Calculated properties

Task: estimate the r2SCAN result for Hf6VZn5 (No. 65) (remark: doubtful; without LO-TO splitting).
Answer: highest zone-center phonon frequency 199 cm⁻¹

Q: What does PBEsol give for KScSeTe (No. 160) (remark: without LO-TO splitting)?
A: The highest zone-center phonon frequency is 257 cm⁻¹.

Task: estimate the PET-MAD-S 1.6 (machine-learned potential) result for FrKI2 (R-3m) (remark: without LO-TO splitting).
Answer: highest zone-center phonon frequency 100 cm⁻¹

Task: estimate the PBEsol result for Ba4SbS2 (No. 63) (remark: without LO-TO splitting).
Answer: highest zone-center phonon frequency 208 cm⁻¹